Calculated properties

formula	space group	case	theory	surface energy per unit area [J m⁻²]
nickel platinum telluride (Ni$_7$Pt$_4$Te)	P4/mmm	(001)-oriented surface	r²SCAN	0.97
As$_2$P$_2$S$_7$(10$\bar{1}$) surface	P2$_1$/c	-	r2SCAN+rVV10	0.21